Calculated properties

1. CsKPb2O3 (space group #5): r2SCAN meta-GGA (remark: without LO-TO splitting) ω_max(Γ) 588 1/cm
2. BaPt2Cd (space group #166): DFT (PBEsol) (remark: without LO-TO splitting) ω_max(Γ) 193 1/cm
3. La2HfZrO7 (space group Cm), at 10 GPa: DFT (PBEsol) (remark: without LO-TO splitting) ω_max(Γ) 678 1/cm
4. TiIrCo4 (space group #216): r2SCAN meta-GGA (remark: doubtful; without LO-TO splitting) ω_max(Γ) 360 1/cm
5. In2GaAsSb2 (space group #156), +1.5% biaxial strain parallel to (0001), zero out-of-plane strain: SevenNet-0+D3(BJ) (machine-learned potential) (remark: without LO-TO splitting) ω_max(Γ) 194 1/cm
6. ordered Ge0.4375Sn0.5625 (space group #156): PET-OMat-S (machine-learned potential) (remark: without LO-TO splitting) ω_max(Γ) 235 1/cm
7. MgHg2SSe2 (space group #156): PET-OMat-S (machine-learned potential) (remark: without LO-TO splitting) ω_max(Γ) 218 1/cm
8. LaAgSi (space group #119): MACE-MPA-0 (machine-learned potential) (remark: without LO-TO splitting) ω_max(Γ) 375 1/cm